compound	functional	remark	result
reaction Ta(N(CH3)2)4(NH)* → Ta(N(CH3)2)4N* + H* on N-terminated ε-TaN(10-11)	harmonic transition-state theory on optB88-vdW//rev-vdW-DF2	the same calculation in rev-vdW-DF2 missed its lab check on barriers	log10 of the forward rate constant in s⁻¹ (200 °C) 6.5; log10 of the forward rate constant in s⁻¹ (300 °C) 7.6; log10 of the forward rate constant in s⁻¹ (400 °C) 8.4; log10 of the backward rate constant in s⁻¹ (300 °C, per site at unit coverages) -1.5
splitting of chemisorbed CoCl$_2$ into adsorbed CoCl and a chlorine adatom on Si-terminated CoSi$_2$(111)	harmonic transition-state theory on r2SCAN+rVV10//rev-vdW-DF2	the same calculation in rev-vdW-DF2 missed its lab check on barriers	log10 of the forward rate constant in s⁻¹ (200 °C) 9.5; log10 of the forward rate constant in s⁻¹ (300 °C) 10.1; log10 of the forward rate constant in s⁻¹ (400 °C) 10.4; log10 of the backward rate constant in s⁻¹ (300 °C, per site at unit coverages) 9.5; log10 of the reaction probability per collision from the gas (300 °C) 0.0